DFT results

Task: estimate the DFT (PBE) result for TiRuO₄ in P2₁/c, no. 14 (at 2.5 GPa).
Answer: density of electronic states g(E) within roughly 0.4 eV on either side of the Fermi level 0.633 states/eV per atom, DOS spin polarization near EF -15.47 % and maximum site-projected spin moment 0.323 Bohr magnetons